Computed values

InGa5P3Sb3 in P3m1, trigonal by DFT-PBEsol (remark: without LO-TO splitting) => maximum zone-center phonon frequency (no LO-TO splitting) 347 cm^-1
Ti2VMoN2 in Imm2, orthorhombic, -1% axial strain in the [001] direction by MACE-MPA-0 (machine-learned potential) (remark: without LO-TO splitting) => maximum zone-center phonon frequency (no LO-TO splitting) 582 cm^-1
BeOsSn in I4mm by N12 (remark: without LO-TO splitting) => maximum zone-center phonon frequency (no LO-TO splitting) 460 cm^-1
WC-type MoN in P-6m2 by DFT (r2SCAN) (remark: without LO-TO splitting) => maximum zone-center phonon frequency (no LO-TO splitting) 502 cm^-1
PdCu2 in C2/m, monoclinic by DFT (r2SCAN) (remark: without LO-TO splitting) => maximum zone-center phonon frequency (no LO-TO splitting) 243 cm^-1
V2WMo in Fm-3m, cubic, external pressure of 3 GPa by DFT (LDA) (remark: without LO-TO splitting) => maximum zone-center phonon frequency (no LO-TO splitting) 304 cm^-1
Ba2SrCa in Pmmm, orthorhombic by DFT-PBEsol (remark: without LO-TO splitting) => maximum zone-center phonon frequency (no LO-TO splitting) 118 cm^-1
BaLaAg2Zn2 in P-3m1 by hybrid DFT (HSE06) (remark: without LO-TO splitting) => maximum zone-center phonon frequency (no LO-TO splitting) 132 cm^-1
InGa2AlAs4 in Amm2, orthorhombic, -2% axial strain in the [100] direction by DFT-PBEsol (remark: without LO-TO splitting) => maximum zone-center phonon frequency (no LO-TO splitting) 353 cm^-1
W3MoS4Te4 in P3m1, trigonal by r2SCAN+D3(BJ) (remark: without LO-TO splitting) => maximum zone-center phonon frequency (no LO-TO splitting) 420 cm^-1
RaSrMgMoO6 in F-43m, cubic by PET-MAD-S 1.6 (machine-learned potential) (remark: without LO-TO splitting) => maximum zone-center phonon frequency (no LO-TO splitting) 741 cm^-1
CsPdI3 in C2/m, monoclinic by DFT (LDA) (remark: without LO-TO splitting) => maximum zone-center phonon frequency (no LO-TO splitting) 227 cm^-1